{"compound": "orthorhombic NaLi2Se3S6", "space_group": "Imm2", "method": "PBEsol", "remark": "doubtful: the cell and its end members may not have kept one structure", "ΔH_mix relative to NaLi2Se9 (Imm2) and NaLi2S9 (Imm2) [meV/atom]": 5.693}